the reaction CH3NH* → CH2NH* + H* on Al-terminated γ-TiAl(110)
functional: optB88-vdW//rev-vdW-DF2
remark: the same calculation in rev-vdW-DF2 missed its lab check
energy barrier for the surface reaction from the adsorbed initial state: 1.48 eV

reaction Cu(dmap)2* → Cu(CH3N(CH3)CH2CH(CH2)O)(dmap)* + H* on Al-terminated θ-CuAl2(001), dmap: 1-dimethylamino-2-propoxide
functional: rev-vdW-DF2
remark: this method missed its lab check
energy barrier for the surface reaction from the adsorbed initial state: 1.60 eV
apparent activation barrier, referenced to the gas-phase reactant: -2.99 eV

CCCCC* fragmentation step giving CCC* + C2* on an Rh(211) slab
functional: r2SCAN+rVV10//rev-vdW-DF2
remark: the same calculation in rev-vdW-DF2 missed its lab check; the slab's lower magnetic state isn't used
energy barrier for the surface reaction from the adsorbed initial state: 1.02 eV

CH₃C(a) → CH₃(a) + C(a) on the copper (111) surface
functional: optB88-vdW//rev-vdW-DF2
remark: the same calculation in rev-vdW-DF2 missed its lab check
energy barrier for the surface reaction from the adsorbed initial state: 2.38 eV

decomposition of surface-bound RuCl(CO)₂ to RuCl(CO)* and CO* on Ru/Si-terminated CsCl-type RuSi (110)
functional: RPBE//rev-vdW-DF2
energy barrier for the surface reaction from the adsorbed initial state: 0.92 eV

reaction (Cp)* → cyclo[CCHCHCHCH]* + H* on Si-terminated MnP-type RhSi(011) (axes b < a < c)
functional: r2SCAN+rVV10//rev-vdW-DF2
remark: the same calculation in rev-vdW-DF2 missed its lab check; the barrier may be too low, as DFT didn't follow the whole path
energy barrier for the surface reaction from the adsorbed initial state: 1.31 eV

the reaction MoF3* → MoF2* + F* on Mo/N-terminated β-Mo2N(001)
functional: rev-vdW-DF2
remark: this method missed its lab check
energy barrier for the surface reaction from the adsorbed initial state: 0.50 eV

elementary step CHNH₂* + * → CHNH* + H* on tetragonal MoSi₂(112) with Si termination
functional: rev-vdW-DF2
remark: this method missed its lab check; the surface itself rearranges
energy barrier for the surface reaction from the adsorbed initial state: 0.99 eV

SiH₃OCH₃(ads) → SiH₂OCH₃(ads) + H(ads) on Si-terminated TaSi₂(101̄2)
functional: rev-vdW-DF2
remark: this method missed its lab check
energy barrier for the surface reaction from the adsorbed initial state: 0.10 eV
apparent activation barrier, referenced to the gas-phase reactant: -1.09 eV

SiH₂Br* dissociation into SiH₂* and Br* on the Si-terminated C49-TiSi₂(021) surface (a < c < b)
functional: rev-vdW-DF2
remark: this method missed its lab check
energy barrier for the surface reaction from the adsorbed initial state: 0.60 eV

the reaction O2* → 2 O* on Ru(0001) precovered with 1.3 dmbd per nm², 1.59 nm² cell, dmbd: 2,3-dimethylbutadiene
functional: rev-vdW-DF2
remark: this method missed its lab check on clean surfaces' barriers; an adsorbed state may be short-lived
energy barrier for the surface reaction from the adsorbed initial state: 0.03 eV

elementary step SiH₂OH* + * → SiHOH* + H* on tetragonal WSi₂(112) with Si termination
functional: RPBE//rev-vdW-DF2
energy barrier for the surface reaction from the adsorbed initial state: 0.49 eV

CHNH₂(ads) → CNH₂(ads) + H(ads) on Al-terminated RuAl(100)
functional: optB88-vdW//rev-vdW-DF2
remark: the same calculation in rev-vdW-DF2 missed its lab check
energy barrier for the surface reaction from the adsorbed initial state: 1.06 eV

reaction Ta((CH3)3CNH)(NH3)* → Ta((CH3)3CNH)(NH2)* + H* on N-terminated ε-TaN(10-11)
functional: optB88-vdW//rev-vdW-DF2
remark: the same calculation in rev-vdW-DF2 missed its lab check; the barrier may be too low, as DFT didn't follow the whole path
energy barrier for the surface reaction from the adsorbed initial state: 0.54 eV

MoCl₄(ads) → MoCl₃(ads) + Cl(ads) on Si-terminated Mo₃Si(110)
functional: rev-vdW-DF2
remark: this method missed its lab check; it probably has a faster way to split
energy barrier for the surface reaction from the adsorbed initial state: 0.12 eV
apparent activation barrier, referenced to the gas-phase reactant: -3.16 eV

the reaction SiCl3OC(CH3)(CHC(CH3)(O))* → SiCl2OC(CH3)(CHC(CH3)(O))* + Cl* on Si-terminated PtSi(011) (axes b < a < c)
functional: r2SCAN+rVV10//rev-vdW-DF2
remark: the same calculation in rev-vdW-DF2 missed its lab check; a lower, chelated state may have been missed
energy barrier for the surface reaction from the adsorbed initial state: 0.96 eV